Calculated properties

Calculations on In5GaAlAsSb6 (Cm, monoclinic) with PBEsol yield a bulk elastic modulus of 46 GPa.